Computed values

DFT (r2SCAN) gives MgZnO2 in P3m1 a formation energy from the elements of -2.2 eV atom⁻¹.
PBE+D3(BJ) gives Hf3 S10 Zr2 in C2/m (uniaxial [010] strain of +1%) an average volume per atom of 22 Å^3/atom.